formula, system, theory, largest carbon–aluminum–oxygen bond angle [deg]
gaseous AlMe3(OMe2)⁺, "doublet, cation of: (dimethyl ether)trimethylaluminium", ωB97X-D3(BJ), 109